First-principles data

Task: estimate the ωB97M-V//r2SCAN+rVV10 result for the etch step (*O)2SiF(OH) + HF(g) → (*O)SiF2(OH) + *OH (HF breaking the Si-O back bond) on hydroxylated α-quartz SiO2(0001) with 9.7 geminal silanols per nm² (1.44 nm² supercell) (remark: r2SCAN+rVV10 missed its lab check on barriers).
Answer: intrinsic barrier from the adsorbed state 1.68 eV, energy of the transition state relative to the isolated reactants 1.21 eV and barrier height for the reverse reaction 1.27 eV

Q: What does ωB97M-V//r2SCAN+rVV10 give for the reaction AsH3(g) + H* → AsH2* + H2(g) (exchange with a surface group; the two bonds swap partners) at a surface Si atom that is rebonded to a step on H-terminated Si(001)-(2×1) stepped surface whose SB step edges are rebonded (4.73 nm² supercell) (remark: not checked against measurements; a lower path may exist)?
A: The forward reaction barrier from the adsorbed state is 2.55 eV, the apparent activation energy (TS relative to the separated reactants) is 2.22 eV, the reverse barrier from the adsorbed products is 2.64 eV and the overall energy barrier including desorption (largest rise from any state to a later one) is 2.55 eV.